Computed values

* monoclinic HfO₂ (#14), oxygen divacancy (V_O–V_O), charge +1, spin 1/2, on the O site with 4 Hf at a mean 2.20 Å and the O site with 3 Hf at a mean 2.08 Å, about C1 symmetry, nucleus: Hf with 5 O at 2.02 to 2.16 Å, 4.06 Å from the atom with the most spin: HSE06 (remark: hardly checked against measurements for such a metal; the orbital term is left out, and may be large; the isotropic part lacks core polarization) principal ¹⁷⁷Hf hyperfine value (smallest in size) 35.4 MHz, principal ¹⁷⁷Hf hyperfine value (middle in size) 37.5 MHz, principal ¹⁷⁷Hf hyperfine value (largest in size) 57.4 MHz